Simulation summary

the reaction Cu(hfac)2(g) + N2H4(g) → Cu(s) + 2 Hhfac(g) + NHNH(g), Hhfac: hexafluoroacetylacetone (enol), hfac: hexafluoroacetylacetonate by ωB97M(2) with measured sublimation enthalpies (remark: the same calculation in ωB97M-V missed its lab check) → ΔH_r at 298 K 0.39 eV
the reaction AlH3(N(CH3)3)* → AlH2(N(CH3)3)* + H* on Al/Co-terminated CoAl(110) precovered with 6.6 Cl per nm², 0.91 nm² cell by r2SCAN+rVV10//rev-vdW-DF2 (remark: the same calculation in rev-vdW-DF2 missed its lab check on clean surfaces' barriers; the energy of spin polarization is rev-vdW-DF2's; the layer rearranges into a higher form than its reference, and a lower one may exist; the slab's lower magnetic state isn't used) → transition-state energy relative to the gas-phase reactant -2.92 eV, transition-state energy relative to that on the clean surface, both referenced to the gas phase 0.95 eV
alpha-Al2O3 (R-3c), Hf on Al's site next to Hf on Al's site, charge -1, spin 1/2, about Ci symmetry, nucleus: Al with 6 O at 1.74 to 2.05 Å, 3.34 Å from the atom with the most spin, mean of 2 alike by PBEsol on HSE06 geometries (remark: the isotropic part lacks core polarization) → isotropic hyperfine parameter a for ²⁷Al 22.7 MHz, ²⁷Al anisotropic hyperfine constant b (A∥ = a + 2b) 1.14 MHz
substitution of C2H4NO2⁻ for H2O in aqueous [Mn(H2O)6]³⁺ to form [Mn(C2H5NO2)(OH)(H2O)4]²⁺, ligand, in any protonation state: glycinate by LC-ωPBE-D3(BJ)/SMD//B3LYP-D4 with no outer waters (remark: the same calculation in ωB97M-V/SMD missed its lab check; the method's mean absolute error on like measurements is 10.4 log units) → log K for binding at 25 °C 30.8
amorphous indium zinc oxide with an atomic In:Zn ratio of 5:1, In atom (bonded to 6 O; 3.62 Å from the defect) at an O vacancy with one H 2.1 Å away (charge -1; as H on metal; the missing O was bonded to 3 In; the metals nearest to the vacant site are In at 1.7 Å, In at 1.8 Å, In at 2.2 Å, In at 3.6 Å and In at 3.9 Å) by LAK on r2SCAN geometries (remark: such values missed their lab check, which had only other elements; a learned potential made the glass; the structure isn't a minimum in HSE06; metals trap two of the electrons, and in HSE06 such forms are almost never as stable as charge +1; the sign means little, as η is near 1) → ¹¹⁵In C_Q -216 MHz
aqueous conversion of [TiF4(OH)(H2O)]²⁻ (octahedral, doublet) to [TiF4(OH)]²⁻ (trigonal bipyramidal, doublet), balancing H2O in the liquid state by LC-ωPBE-D3(BJ)/SMD//B3LYP-D4 with no outer waters (remark: not checked against measurements) → standard Gibbs energy change at 25 °C -5.4 kJ mol⁻¹
amorphous 1:2:1 indium-gallium-zinc oxide, H atom (neighbours Ga at 1.60 Å (which has 4 O), In at 2.08 Å (5 O); nearest O at 2.51 and 2.54 Å) at interstitial H (charge -1; as H on metal; nearest metals Ga at 1.6 Å, In at 2.1 Å, Zn at 2.9 Å, Zn at 3.4 Å and Zn at 3.4 Å) by r2SCAN meta-GGA (remark: such values missed their lab check, which had only other elements; a learned potential made the glass; usually not the lowest form at this charge; includes a lasting rearrangement of the glass) → ²H NMR quadrupolar coupling parameter C_Q 0.089 MHz, asymmetry η_Q of the quadrupole coupling tensor 0.07
GaInO4Zn (P2/m), W_{In}–O_{i}, ordered cation arrangement, at the In site with 6 O nearest neighbours, mean distance 2.19 Å, net magnetization 1 μB in charge state +2 and 0 μB in charge state +1, metastable structure in charge state +2 by HSE06 hybrid DFT (remark: one charge is never the lowest (negative U)) → ΔQ (+2/+1) 5.53 amu^½ Å, peak atomic displacement for the +2/+1 charge-state pair 0.33 Å
cubic O3SrTi (Pm-3m), Bi_{Sr} center by r2SCAN meta-GGA → Bader charge on Bi for defect charge state q = +1 1.99 e
cation-codoped polar orthorhombic ZrO2 containing Sr (6.25% of cation sites) and W (6.25% of cation sites), cell and ions relaxed to zero stress, single Zr28Sr2W2O64 SQS cell, single-domain state, 1 along the long axis, 3 along P measured from the fluorite phase by HSE06 hybrid DFT (remark: not checked against measurements) → elastic stiffness C44 73 GPa, elastic stiffness C55 54 GPa, elastic stiffness C66 88 GPa
an As dangling bond (backed by one As, one Ga and one In) with added S near the interface of Al2O3 on As-terminated In0.5Ga0.5As(001), 0.9 Å into the In0.5Ga0.5As from interface 1, the upper As-terminated (001) face of In0.5Ga0.5As against Al2O3 by r2SCAN meta-GGA (remark: one site in one model; shallow levels aren't counted; a lower structure may be missing; the passivant also bonds to other atoms) → stable charge state across the In0.5Ga0.5As band gap -1 e
silyl-transfer reaction MoI4 + Si2H6 → Mo(SiH3)I3 + SiH3I in the gas phase by PBE0-D3(BJ) on a saddle from the learned potential OrbMol-v2 (remark: not checked against measurements; DFT didn't confirm this saddle) → transition-state electronic energy relative to the separated reactants, triplet path 69.2 kJ mol⁻¹
amorphous 3:2:1 indium-gallium-zinc oxide, O atom (bonded to 2 In and 1 Ga at 1.83 to 2.22 Å), quenched, defect-free, sample ID 3 by r2SCAN meta-GGA (remark: such values missed their lab check; a learned potential made the glass) → ¹⁷O NMR quadrupolar coupling parameter C_Q 4.09 MHz, asymmetry η_Q of the quadrupole coupling tensor 0.49
LaAlO3 in non-crystalline form, reaction Al-O + H2S → Al-SH + H-O of one molecule with one Al-O bond, at one 1.8 Å bond picked for a low transition state and for a low product, with the attacked Al bonded to 4 O, and the leaving O to 1 Al and 2 La at angles of 105° and 107° to the bond, in the product by r2SCAN+rVV10 (remark: a learned potential made the glass; other bonds change too; the molecule falls apart with no barrier; the attacked bond doesn't fully break) → Bader effective charge of the Al being attacked 2.49 e, partial charge (Bader) on the leaving O -1.43 e, Bader charge of the molecule-derived S -0.72 e, partial charge (Bader) on the transferred H 0.58 e
rutile-structured TiO2 with 1 boron substituted for titanium and 1 interstitially incorporated hydrogen per 16 formula units, energetically most favorable arrangement found, stress-free (P1), referred to the ideal rutile cell with a ≤ b by r2SCAN+rVV10 (remark: not checked against measurements; the rutile cell can't hold a distortion that may lower it; the cell is polar, so this may be a frozen ferroelectric's response; undoped rutile TiO2 comes out much too soft; includes local shifts around the defects) → ionic polarisation using formal charges 19.8 μC cm⁻²
ZB AsGa, Si_{As}–V_{Ga}, total magnetization (μB): 0 for q = -2, 1 for q = -3 by DD-r2SCAN (remark: the pair isn't bound at some charges; such values missed their lab check) → relaxation energy in charge state -2, from the equilibrium geometry of charge state -3 0.14 eV, Huang–Rhys factor S for relaxation in charge state -2 from the geometry of charge state -3 8.2, ħΩ (charge -2, -2/-3 configuration coordinate) 16 meV, relaxation energy in charge state -3, from the equilibrium geometry of charge state -2 0.15 eV, Huang–Rhys factor S for relaxation in charge state -3 from the geometry of charge state -2 9.3, ħΩ (charge -3, -2/-3 configuration coordinate) 16 meV
O vacancy with added S near the amorphous SiO2/amorphous InGaZnO4 interface, 1.6 Å deep in a-SiO2, measured from interface 1 by HISS (remark: one site in one model; not checked against measurements) → energy of the passivation reaction exchanging atoms with orthorhombic S8 (negative if exothermic), Fermi energy at mid-gap of amorphous InGaZnO4 1.65 eV, ΔE for passivation by H2S with H2 released, negative if exothermic, E_F at mid-gap of a-InGaZnO4 2.14 eV
aqueous conversion of [MoO(C2H3O2)(OH)2(H2O)2] (distorted octahedral, doublet, ligand bound by 1 carboxyl O) to [MoO(C2H4O2)(OH)3] (trigonal bipyramidal, doublet, ligand bound by 1 carboxyl O, protonated at carboxyl O), balanced by liquid water; ligand, in any protonation state: acetate by r2SCAN-D4/SMD//B3LYP-D4 with no outer waters (remark: not checked against measurements) → standard Gibbs energy change at 25 °C -2.4 kJ mol⁻¹
the reaction CH3CH2OH* → CH2CH2OH* + H* on Ru(0001) precovered with 1.3 hfac per nm², 1.59 nm² cell, hfac: hexafluoroacetylacetonate by harmonic transition-state theory on r2SCAN+rVV10//rev-vdW-DF2 (remark: the same calculation in rev-vdW-DF2 missed its lab check on clean surfaces' barriers) → log10 k_fwd (s⁻¹) at 200 °C 5.5, log10 k_fwd (s⁻¹) at 300 °C 6.7, log10 k_fwd (s⁻¹) at 400 °C 7.5, log₁₀(k_−1/s⁻¹), reverse step, per site with θ = 1 for each reacting adsorbate, T = 300 °C 4.5
3C-GaP, V_{P}–H_{i}, charge +1, spin 1/2, about Cs symmetry, nucleus: Ga with 4 P at 2.36 to 2.38 Å, 3.87 Å from the atom with the most spin, mean of 2 alike by DD-PBE0 on HSE06 geometries (remark: this charge is never the stable one; the isotropic part lacks core polarization) → isotropic hf interaction constant a of ⁶⁹Ga 69.9 MHz, dipolar hyperfine coupling T(⁶⁹Ga) (A∥ = A_iso + 2T) 3.30 MHz
Rh (Fm-3m), pair of substitutional copper (replacing rhodium) and interstitial nitrogen atoms, 108-site supercell, pair separation 2.03 Å, 4 common host neighbors, N coordinated by 5 Rh by RPBE on rescaled r2SCAN geometries (remark: not checked against measurements) → binding energy (positive for attraction) 0.126 eV
HfO2 (Pca21), C on O's site next to Zr on Hf's site, charge +1, at a 4-fold site of O, C1 symmetry, atom: the defect's C, with 1 O, 3 Hf and 1 Zr as neighbours by r2SCAN meta-GGA → on-site force constant along the stiffest axis (all other atoms fixed) 26.0 eV/Å², self-force constant along the middle principal axis with the rest of the lattice frozen 17.2 eV/Å², on-site force constant along the softest direction (all other atoms fixed) 10.3 eV/Å²
gaseous Rh(EtCp)(CO), name: carbonyl(ethylcyclopentadienyl)rhodium by G0W0@ωB97X-D3(BJ)//ωB97X-D3(BJ) (remark: not checked against measurements; a ground state's spin is unsure) → negative of the energy of occupied level 13 relative to vacuum, counted from the highest, degenerate levels grouped 15.2 eV, negative of the energy of occupied level 14 relative to vacuum, counted from the highest, degenerate levels grouped 15.6 eV, negative of the energy of occupied level 15 relative to vacuum, counted from the highest, degenerate levels grouped 17.0 eV, negative of the energy of occupied level 16 relative to vacuum, counted from the highest, degenerate levels grouped 17.8 eV, negative of the energy of occupied level 17 relative to vacuum, counted from the highest, degenerate levels grouped 18.1 eV, negative of the energy of occupied level 18 relative to vacuum, counted from the highest, degenerate levels grouped 18.2 eV
amorphous InGaZnO4 with one added Fe atom, charge q = +3, E_F − E_VBM = E_g/2, mean of the per-cell minimum-energy sites by HSE06 on r2SCAN geometries (remark: not checked against measurements; a learned potential made the glass) → formation energy with μ_Fe set to the energy of an isolated Fe atom -7.28 eV
amorphous In-Ga-Zn oxide (In:Ga:Zn = 10:1:1), O atom (neighbours Zn at 2.05 Å (which has 4 O), In at 2.07 Å (5 O), In at 2.22 Å (6 O), In at 2.40 Å (6 O)), defect-free, quenched sample 6, 1 eV broadening, energy scale calibrated to ZnO's measured peak by r2SCAN with a full core hole (remark: not checked against measurements; a learned potential made the glass) → peak absorption cross section at the oxygen K edge (1st peak out of 2) 1.03 Mb, absolute height of the 2nd of 2 peaks in the oxygen K-edge absorption spectrum 0.65 Mb
thermal ALD of Ti5Si3 on Si/Ti-terminated Ti5Si3(0001) from Ti(CH3)2Cp2, then SiHCl3, then H2, doses: 10 Pa for 2 s then 100 Pa for 10 s then 100 Pa for 10 s, with 5 s purges by a mean-field microkinetic model on rev-vdW-DF2 (worse than guessing on published processes) (remark: this model missed its lab check; the model has no sink for the precursor's carbon, so any that stays limits growth; some by-products' volatility is assumed; saturation is unsure, as dense layers rebuild the surface; etching, with solid C favoured; that may be false, as this functional puts deposition too far uphill; the amount may depend on the film's assumed reach) → net Si growth per cycle at 400 °C -5.6 atoms/nm², net Ti growth per cycle at 400 °C -9.4 atoms/nm²
interstitial H in amorphous In-Nb oxide (In:Nb = 5:1) by r2SCAN meta-GGA (remark: a learned potential made the glass; not checked against measurements; leaves out levels buried in the valence band; some of its traps are shallow in r2SCAN, and may ionise in a larger cell) → site standard deviation of the occupied KS defect level for hydroxyl plus two trapped electrons at charge -1 0.25 eV
a shorted capacitor of polar (Pca21) Hf0.5Zr0.5O2 (111) between Pt(111) electrodes, 6 cation planes thick, ordered alloy, fcc Pt strained to fit the film, abrupt single-domain model, polarization counted from cubic fluorite, with La in place of all the outermost cations and 1/2 O removed for each outermost cation at its top interface, at the bottom electrode by LDA on r2SCAN+rVV10 geometries (remark: the same calculation in r2SCAN+rVV10 missed its lab check; an electrode reconstructed; includes any change in the interface's bonding) → change in electron Schottky barrier height on polarization reversal (P away from minus toward the electrode) 0.10 eV
cubic O3Sc2, N_{O}–V_{Sc}, q = +2, 6-fold coordinated Sc site, host Sc–O bond lengths 2.08–2.16 Å by r2SCAN meta-GGA → net Bader charge of one oxygen atom located 1.9 Å from the centre of the defect -0.76 e, net Bader charge of one oxygen atom located 2.0 Å from the centre of the defect -0.75 e, net Bader charge of one oxygen atom located 2.4 Å from the centre of the defect -1.33 e, net Bader charge of one oxygen atom located 2.5 Å from the centre of the defect -1.33 e, net Bader charge of one scandium atom located 3.0 Å from the centre of the defect 2.04 e, net Bader charge of one oxygen atom located 3.1 Å from the centre of the defect -1.39 e
BeSe (F-43m), pure shear stress on the (111) plane in the [-1-12] direction by r2SCAN meta-GGA → deformation energy (21% strain in shear) 128.2 meV atom⁻¹, deformation energy (24.5% strain in shear) 175.2 meV atom⁻¹, deformation energy (28% strain in shear) 227.7 meV atom⁻¹, deformation energy (29.8% strain in shear) 255.0 meV atom⁻¹, deformation energy (30.6% strain in shear) 268.5 meV atom⁻¹, deformation energy (31.5% strain in shear) 280.7 meV atom⁻¹
rutile TiO2 (P42/mnm), Ga on Ti's site next to a vacancy of O, charge +1, atom: Ga with 5 O at 1.86 to 1.97 Å, part of the defect by r2SCAN ΔSCF (remark: such values missed their lab check, which had only other elements) → Ga 2p core-level shift with respect to Ga_Ti in the -1 charge state 0.28 eV, initial-state contribution to the Ga 2p core-level shift relative to substitutional Ga on the Ti site in charge state -1 0.35 eV, core-hole screening contribution to the Ga 2p binding-energy shift with respect to substitutional Ga_Ti with charge -1 -0.07 eV
P-4m2 phase of Si3Ge with beryllium substituted for 6.25% of its germanium atoms (7.5×10²⁰ dopants per cm³), periodically doped ordered alloy, neutral impurities, r2SCAN cell parameters from before doping, excluding SOC by LAK on r2SCAN geometries (remark: not checked against measurements) → band velocity at E_F normalised to the undoped value after correction for band folding by the dopant array 0.98, spectral weight of the band crossing E_F after unfolding 81 %, Be contribution to the band at the Fermi level 6.0 %, Fermi-surface band character from the original atom on the dopant site, before substitution 2.1 %